hydroxylated rutile SnO₂(110), with 4.7 terminal OH and 4.7 bridging OH per nm², tetrakis(dimethylamido)hafnium adsorbed on a full inhibitor layer of (dimethylamino)trimethylsilane (bound by SiMe3(NMe2) + H* → SiC3H9* + C2H7N; 2.3 per nm²), less one molecule per cell,, 1.29 nm² cell by r2SCAN+rVV10 (remark: sensitive to the slab's thickness) -> shortest N–H distance between the molecule and the surface (N in the molecule, H in the surface) 1.83 Å, z(Hf, precursor) − z(top heavy atom, undisturbed layer) 1.4 Å, sum of the Bader net atomic charges over the adsorbed molecule 0.12 e
a-HfO₂ (6.7 OH/nm²), tetrakis(dimethylamido)hafnium adsorbed on a full inhibitor layer of CF3C2H4SH (bound by CF3C2H4SH + OH* → C3H4SF3* + H2O; 3.3 per nm²), less one molecule per cell,, 1.19 nm² cell by r2SCAN+rVV10 (remark: one patch of a glass that a learned potential made) -> shortest N–H distance between the molecule and the surface (N in the molecule, H in the surface) 1.85 Å, shortest Hf–O distance between the molecule and the surface (Hf in the molecule, O in the surface) 2.39 Å, z(Hf, precursor) − z(top heavy atom, undisturbed layer) -0.4 Å, sum of the Bader net atomic charges over the adsorbed molecule 0.07 e